First-principles data

According to r2SCAN ΔSCF on r2SCAN+rVV10 geometries, a surface Cu atom (bonded to 9 Cu, and to Al of the adsorbate; 0.1 Å above the adsorbate-free surface's top heavy atom; one of 2 alike) beside intact adsorbed AlBr3 on clean Cu(111) (surface coverage 1.14 nm⁻²) (remark: its lab check passed, but had no case like this) has a core-level Cu 2p3/2 binding energy (from the Fermi level, calibrated to one measured line) of 932.76 eV, a core-level Cu 2p3/2 binding-energy shift (relative to the substrate's own line) of -0.04 eV, an initial-state part of the Cu 2p3/2 shift (relative to the substrate's own line) of -0.04 eV and a final-state (screening) part of the Cu 2p3/2 shift (relative to the substrate's own line) of 0.00 eV. At the r²SCAN level, Li on Ru's site in RuAl (Pm-3m) (remark: not checked against measurements) shows a solution energy (against bulk Li and bulk Ru) of 0.55 eV. According to a mean-field microkinetic model on r2SCAN+rVV10//rev-vdW-DF2 (worse than guessing on published processes), molybdenum thermal ALD on the Mo(110) surface by alternating MoOCl4 and HCHO pulses (doses: 10 Pa for 2 s then 100 Pa for 10 s, with 5 s purges) (remark: this model missed its lab check; saturation is unsure, as dense layers rebuild the surface; no growth of Mo, with solid MoO2 favoured; that may be false, as this functional puts deposition too far uphill) has a net Mo growth per cycle (100 °C) of 0.00 atoms/nm², a net Mo growth per cycle (200 °C) of 0.00 atoms/nm², a net Mo growth per cycle (300 °C) of 0.00 atoms/nm² and a net Mo growth per cycle (400 °C) of 0.00 atoms/nm². According to r²SCAN, an O atom (bonded to 3 In; 3.09 Å from the defect) at an O vacancy holding two H (charge +2; as one H on metal and a hydroxyl; the missing O was bonded to 3 In and 1 Zn; nearest metals Zn at 1.9 Å, In at 2.1 Å, In at 2.2 Å, In at 2.4 Å and In at 3.6 Å) in amorphous In-Ga-Zn oxide (In:Ga:Zn = 4:1:1) (remark: not checked against measurements; a learned potential made the glass; without the cell's charged background, about 0.2 eV higher per unit of positive charge; with the core hole its sign may differ) has an initial-state O 1s binding-energy shift (relative to its element's mean in the defect-free film) of -0.27 eV and an initial-state O 1s binding-energy shift (relative to the same atom without the defect) of 0.15 eV. At the RPBE ΔSCF on r2SCAN+rVV10 geometries level, a Si atom (bonded to 4 Cl, and to Ir of the surface) of intact adsorbed SiCl4 on bare Ir(111) (coverage 0.98 per nm²) (remark: its lab check passed, but had no case like this; at best metastable, as a reacted form is lower) shows a core-level Si 2p3/2 binding energy (from the Fermi level, calibrated to one measured line) of 101.40 eV. According to harmonic transition-state theory on optB88-vdW//rev-vdW-DF2, the reaction cyclo[C(CHC)CHCHCHCH]* → CHCHCHCHCCHC* on Ru(10-11) (remark: the same calculation in rev-vdW-DF2 missed its lab check on barriers) has a log10 of the forward rate constant in s⁻¹ (200 °C) of 4.1, a log10 of the forward rate constant in s⁻¹ (300 °C) of 5.6, a log10 of the forward rate constant in s⁻¹ (400 °C) of 6.7 and a log10 of the backward rate constant in s⁻¹ (300 °C) of 6.7. According to HSE06 on r2SCAN geometries, an O atom (bonded to 1 In, 1 Ga and 1 Zn at 1.83 to 2.13 Å) in low-density amorphous InGaZnO4 (5.53 g/cm³) (undefected host, quenched structure no. 5) (remark: such values missed their lab check; a learned potential made the glass) has a quadrupole coupling C_Q of ¹⁷O of 5.33 MHz. According to HSE06, a Ge-on-N substitution in wurtzite GaN (charge 0, spin 1/2, about C1 symmetry, nucleus: Ga with 3 N at 1.95 Å and 1 Ge at 2.24 Å, 2.24 Å from the atom with the most spin) (remark: the isotropic part lacks core polarization) has an isotropic ⁶⁹Ga hyperfine coupling a of -67.5 MHz and an axial ⁶⁹Ga hyperfine coupling b (A∥ = a + 2b) of -1.96 MHz. At the r2SCAN-D4//ωB97X-D3(BJ) level, gaseous MoCl(CO) (name: carbonylchloromolybdenum) (remark: not checked against measurements; an electronic state is unsure) shows a vertical electron affinity of 1.15 eV. At the transition-state theory on optB88-vdW//r2SCAN+rVV10 level, the reaction Ru(C5H5)(CO)2* + H2 → RuH(C5H5)(CO)2* + H* (with that H on an atom that held the fragment, and then RuC7H6O2 leaves to the gas) on amorphous SiO2 with 4.1 OH per nm², carrying the product of O-H* + RuCpEt(CO)2 → O-Ru(C5H5)(CO)2* + C2H6 (1.45 nm² cell, gas at 10 Pa) (remark: not checked against measurements; one patch of a glass that a learned potential made; the precursor's own reaction is doubtful; the slab has a lower form) shows a Arrhenius activation energy of the reaction from the adsorbed state (250 °C) of 1.13 eV, a log10 of the rate constant of the reaction from the adsorbed state in s⁻¹ (250 °C) of 1.1, a log10 of the reverse rate constant in s⁻¹ (250 °C) of 0.7, a Arrhenius activation energy of desorption of the gaseous product (250 °C) of 1.00 eV, a log10 of the rate constant of desorption of the gaseous product in s⁻¹ (250 °C) of 8.9 and a log10 of the reaction probability per collision (250 °C) of -12.0. At the B2GP-PLYP-D3(BJ)//ωB97X-D3(BJ) level, gaseous Mo(EtCp)⁺ (triplet, rearranged, cation of: (ethylcyclopentadienyl)molybdenum) shows an electronic energy of the quintet relative to the triplet of 0.32 eV. At the PBEsol on r2SCAN+rVV10 geometries level, a coherent rutile TiO2/GeO2 multilayer with periodic (101) stacking (alternating 2 and 1 cation planes, zero stress, space group P21/c, ideal rutile axes) (remark: this method missed its lab check) shows an optical permittivity along a of 5.96, an optical permittivity along b of 6.13 and an optical permittivity along c of 7.04. At the LC-ωPBE-D3(BJ)/SMD//B3LYP-D4 with no outer waters level, the reaction [In(NH2OH)2(H2O)4]³⁺ + NH2OH ⇌ [In(NH2OH)3(H2O)3]³⁺ + H2O in aqueous solution (ligand, in any protonation state: hydroxylamine) (remark: the same calculation in ωB97M-V/SMD missed its lab check; the method's mean absolute error on like measurements is 8.8 log units) shows a log10 of the binding constant at 25 °C of 3.6. At the rev-vdW-DF2 level, the reaction Al(C2H5)3* + Ti(CH3)Cl3* → Al(C2H5)3Cl* + Ti(CH3)Cl2* on Al-terminated γ-TiAl(110) (remark: the saddle is only one stage's, and another may be higher; DFT didn't follow the whole path) shows a Ti-Cl distance in the transition state (breaking bond) of 3.43 Å, a Al-Cl distance in the transition state (forming bond) of 2.52 Å, a magnitude of the transition state's imaginary frequency (rigid slab) of 49 cm-1, a net Bader charge on the adsorbate in the transition state of -1.96 e and a zero-point correction to the forward barrier of -0.04 eV. At the r2SCAN with HSE06 band edges level, Ca on a lattice site in cubic diamond (C) shows a zero phonon line (electron capture at charge 0) of 2.78 eV, a relaxation energy (electron capture at charge 0) of 0.29 eV, a mean phonon energy (electron capture at charge 0) of 94 meV, a lower bound on the Huang Rhys factor (electron capture at charge 0) of 3.1, a classical barrier to nonradiative capture (electron capture at charge 0) of 5.38 eV and an emission width at 300 K (electron capture at charge 0) of 0.40 eV. At the r2SCAN+rVV10 with PBEsol's Born charges and ε∞ level, rutile TiO2 with 2 Ti replaced by Sc and 1 oxygen vacancy in a supercell of 16 formula units (stress-free P1 phase, most stable arrangement tested, ideal rutile frame with a ≤ b, single-domain state at fixed strain and 0 K) (remark: this method missed its lab check; the rutile cell can't hold a distortion that may lower it; a very soft mode makes the permittivity uncertain along one axis; the cell is polar, so this may be a frozen ferroelectric's response; undoped rutile TiO2 comes out much too soft) shows a lowest principal static permittivity of 39.2, a middle principal static permittivity of 95.8 and a highest principal static permittivity of 319.